First-principles data

H interstitial near the amorphous Al$_{2}$O$_{3}$/amorphous InGaZn$_{4}$O$_{7}$ interface (1.7 Å deep in the amorphous InGaZn$_{4}$O$_{7}$ measured from interface #2, number of bonds: 1 to O for charge +1 e, 2 to Zn for charge -1 e) was studied in r²SCAN (remark: one site in one model; a metastable level in HSE06; the glass itself may hold the carrier; the same calculation in HSE06 missed its lab check), where its transition level above valence band of amorphous InGaZn4O7 (0/-1) equals 0.72 eV.
Within HSE, near-interface oxygen vacancy in a-HfO$_{2}$/a-InGaZn$_{4}$O$_{7}$ (interface 2, depth 3.1 Å into a-HfO$_{2}$, CN(Hf) = 3, CN(Zn) = 1) (remark: one site in one model; one charge is only metastable; a nearby site is lower; a lower state of another sort isn't counted; not converged with the cell's size; a lower structure may be missing; this method missed its lab check) is found to have a transition level above valence band of amorphous InGaZn4O7 (+2/+1) of 4.04 eV, a transition level below conduction band of amorphous InGaZn4O7 (+2/+1) of -1.57 eV, a transition level above valence band of amorphous HfO2 (+2/+1) of 3.97 eV, a transition level below conduction band of amorphous HfO2 (+2/+1) of 1.59 eV, a transition level above valence band of amorphous InGaZn4O7 (+2/0) of 3.82 eV and a transition level below conduction band of amorphous InGaZn4O7 (+2/0) of -1.35 eV.